{"formula": "Mn1 O3 Zr1", "sg": "No. 161", "case": "+1.5% biaxial strain in the (0001) plane", "xc": "DFT (LDA)", "net magnetic moment μ [Bohr magnetons per atom]": 0.00}
{"formula": "NaBaP", "sg": "F-43m", "xc": "DFT-PBEsol", "bulk modulus B [GPa]": 31}